Compound & Space group & Functional & Result \\
\hline
Y$_{3}$Rh$_{2}$Sn & #123 & r2SCAN & closest Y–Rh contact distance 2.94 angstrom; closest Y–Sn contact distance 3.32 angstrom \\
Mg2InGa9 & P4/mmm & r2SCAN & nearest-neighbour Ga–Ga distance 2.93 angstrom; closest Mg–Ga contact distance 2.93 angstrom; closest In–Ga contact distance 2.95 angstrom \\
Li$_{4}$MnCl$_{6}$F & #119 & r2SCAN+U & closest Li–F contact distance 1.87 angstrom; closest Li–Cl contact distance 2.30 angstrom; closest Mn–Cl contact distance 2.33 angstrom \\
CaH$_{2}$P$_{4}$O$_{12}$ & #14 & r2SCAN & closest H–O contact distance 1.01 angstrom; closest P–O contact distance 1.47 angstrom; closest Ca–O contact distance 2.28 angstrom \\
RbMg$_{3}$CdSb$_{3}$ & #25 & r2SCAN+rVV10 & closest Mg–Sb contact distance 2.81 angstrom; closest Cd–Sb contact distance 2.83 angstrom; closest Rb–Sb contact distance 3.96 angstrom \\
BaIrCuAl$_{5}$ & #44 & r2SCAN & closest Cu–Al contact distance 2.35 angstrom; closest Ir–Al contact distance 2.39 angstrom; closest Ba–Cu contact distance 3.41 angstrom \\
YZnAl & #62 & r2SCAN & closest Zn–Al contact distance 2.58 angstrom; closest Y–Zn contact distance 3.05 angstrom \\
Cs$_{2}$PuB$_{2}$O$_{7}$ & #15 & r2SCAN & closest B–O contact distance 1.35 angstrom; closest Pu–O contact distance 1.80 angstrom; closest Cs–O contact distance 2.99 angstrom \\